Computed values

Compound & Space group & Functional & ωp (E ∥ a) [eV] & Unscreened plasma frequency along b [eV] & Drude plasma frequency for E ∥ c [eV] & Maximum directional plasma frequency ωp,max [eV] \\
\hline
tetragonal Ni6SbTe2 & I4mm & r2SCAN+rVV10 & 4.38 & 4.38 & 1.75 & 4.38 \\
trigonal Sb4AsTe7 & P-3m1 & r2SCAN+rVV10 & 2.39 & 2.39 & 1.45 & 2.39 \\
hexagonal NbBe2 & P63/mmc & r2SCAN+rVV10 & 3.14 & 3.14 & 3.84 & 3.84 \\
cubic Li4CdIn3 & Im-3m & r2SCAN+rVV10 & 7.39 & 7.39 & 7.39 & 7.39 \\
Ni3In2S2 & R-3m & r2SCAN+rVV10 & 3.64 & 3.64 & 2.44 & 3.64 \\
triclinic Cs3Te2Se2 & P-1 & r2SCAN+rVV10 & 3.65 & 1.03 & 0.55 & 3.65 \\
Na3Sn4S8 & C2/m & r2SCAN+rVV10 & 3.09 & 2.81 & 1.62 & 3.09 \\
tetragonal Sc3Ni2 & P4/mbm & r2SCAN+rVV10 & 2.22 & 2.22 & 3.25 & 3.25 \\